First-principles data

PBE0-D3(BJ)//ωB97X-D3(BJ) gives the gas-phase reaction MoOF4 + C6H5OH → MoO(OC6H5)F3 + HF (second reactant: a molecular model of a phenolic hydroxyl; surface modeled: an oxidised carbon mask, or a resist) (remark: not checked against measurements) a Δ‡H at 298 K (singlet PES, referenced to separated reactants) of 17.7 kJ/mol. ωB97M(2)//PBE0-D3(BJ) gives the gas-phase reaction ZnMe(NHtBu) → ZnMe(NH2) + Me2C=CH2 (remark: not checked against measurements) a ΔH^‡(298 K), single step of 272.9 kJ/mol.